Simulation summary

Formula & Space group & Case & Functional & Ionization energy [eV] \\
\hline
BeCdHgTe$_3$ & No. 8 & (010) slab, 6.5 Å film & GGA-PBEsol & 5.17 \\
CsMgTlCl6 & P312 & (11-20) surface, 13.3 Å film & LDA & 7.05 \\
Pb4CdS3Se2 & R3m & (11-20) surface, 8.3 Å film & EV93 & 4.42 \\
titanium(II) chloride & No. 42 & sheet, 4 layers & LDA & 4.41 \\